Calculated properties

Within r²SCAN molecular dynamics, a lattice O atom given an initial recoil energy in InGaZnO4 (Ga/Zn-ordered layered cell with b shortest and c longest, coordinated by 2 Ga and 2 Zn, 182-atom cell, 0 K, kick direction [0.73 1 0.09], 38° off the closest bond direction, missing the O atom 3.2 Å downrange by 0.5 Å, one MD trajectory at 15.7 eV recoil energy) (remark: may be off, as a trajectory didn't conserve energy well) is found to have a PKA displacement at t = 2.45 fs of 0.33 Å, a PKA displacement at t = 4.09 fs of 0.54 Å, a PKA displacement at t = 5.77 fs of 0.74 Å, a PKA displacement at t = 8.52 fs of 1.01 Å, a PKA displacement at t = 12.66 fs of 1.39 Å and a PKA displacement at t = 19.04 fs of 1.94 Å.

A lattice Sb atom given an initial recoil energy in Sb2Te3 (tetradymite, 6 × Te coordination, 140-atom box at 0 K, r2SCAN+rVV10 equilibrium lattice, recoil about 3° off [10-10] and 42° off a bond, impact parameter 2.1 Å to the Te atom 2.4 Å downstream, one 9.95 eV trajectory) was studied in r²SCAN molecular dynamics, where its PKA displacement at t = 860.38 fs equals 2.21 Å.